Computed values

* TiCr5 (space group C2/m): DFT-r2SCAN formation energy 0.2 eV/atom